First-principles data

With HSE06 on r2SCAN+rVV10 geometries, we obtain for a free-standing (001) slab of tetragonal (P42/nmc) HfO2 with 6 cation layers (orientation given for a 3.6 × 3.6 × 5.2 Å bulk cell, each surface carrying 2 adsorbed H2O per 25 Å²) (remark: not checked against measurements; the film left that phase as it relaxed, and what it became depends on the search; sensitive to the arrangement of H; the k-mesh can miss a band edge) an ionisation energy on the higher-vacuum-level side of 7.03 eV, an IP (surface with the lower vacuum level) of 6.20 eV, an electron affinity referenced to the higher of the slab's two vacuum levels of 1.49 eV, an EA (lower-vacuum-level face) of 0.66 eV and a calculated bandgap (counting any surface states) of 5.54 eV.